Computed values

Ru (No. 194), random substitution of ruthenium by tantalum, N_defects/N_sites = 12.0/100, static ions, directional average by PBEsol + Kubo-Greenwood => residual electrical resistivity 35.9 micro-ohm cm, specific residual resistivity of the defects ρ0/c 3.0 μΩ cm per % of sites
(101)-oriented α-cristobalite SiO2 with a single-silanol surface concentration of 4.9 × 10¹⁴ cm⁻², Cl atom (in C2H7Cl2HfN2; bonded to Hf; accepting an H bond from O; one of 2 alike) of the adsorbed product of the step O-HfCl3* + Me2NNH2 → O-HfCl2(NHNMe2)* + HCl (earlier: HfCl4 binds at O-H and loses Cl as HCl), coverage = 0.61/nm2 by HSE06 ΔSCF on r2SCAN+rVV10 geometries (remark: its lab check passed, but had no case like this; the product may have lower forms) => Cl 2p3/2 core-level binding energy (CLBE, from the surface's pre-adsorption vacuum level, aligned to one measured peak) 204.60 eV
m-HfO2, Se_{O}, neutral defect at a three-coordinate O site, Se displaced from the site on relaxation, 1×10²⁰ defects per cm³, isotropic average by r2SCAN + T-matrix and Boltzmann transport (remark: this method missed its lab check; the host's anharmonic force constants fit less well than usual) => κL (300 K, boundary MFP 20 nm) 4.53 W/mK, κL (300 K, boundary MFP 100 nm) 6.68 W/mK, κL (300 K, boundary MFP 1000 nm) 9.18 W/mK
θ-Al2O3 (No. 12), nearest-neighbor V_{O}–Ga_{Al} pair, charge -1, spin 1/2, on the Al site with 4 O at a mean 1.77 Å and the O site with 3 Al at a mean 1.79 Å, about C1 symmetry, nucleus: O with 3 Al at 1.75 to 1.89 Å, 1.89 Å from the atom with the most spin by HSE => oxygen-17 hyperfine interaction tensor eigenvalue closest to zero -48.4 MHz, ¹⁷O HFC principal value Aii (second largest in magnitude) -48.4 MHz, largest-magnitude principal value of the ¹⁷O hyperfine tensor -68.2 MHz, core-polarization contribution to the ¹⁷O isotropic hyperfine coupling constant 4.41 MHz